Calculated properties

r2SCAN run on Y3RuN (space group No. 63) finished: elastic constant (C11) = 176 GPa, elastic constant (C12) = 68.3 GPa, elastic constant (C13) = 52.1 GPa, elastic constant (C22) = 166 GPa, elastic constant (C23) = 73.6 GPa, elastic constant (C33) = 185 GPa
r2SCAN+rVV10 run on C8H10Cd2N4O10S (space group No. 2) finished: elastic constant (C11) = 59.1 GPa, elastic constant (C12) = 8.9 GPa, elastic constant (C13) = 13.6 GPa, elastic constant (C22) = 31.3 GPa, elastic constant (C23) = 19.9 GPa, elastic constant (C33) = 65.3 GPa